gas-phase negative ion formation via e⁻ + FeF2(CO)2 → FeF(CO)2 + F⁻ was studied in ωB97M-V//ωB97X-D3(BJ) (remark: not checked against measurements; a ground state's spin is unsure), where its thermochemical threshold energy at 0 K equals 1.37 eV.
the gas-phase dissociative ionization e⁻ + TaH2F → TaH2 + F⁺ + 2 e⁻ was studied in CCSD(T)//ωB97X-D3(BJ) (remark: not checked against measurements; a ground state's spin is unsure), where its thermochemical threshold energy at 0 K equals 24.23 eV.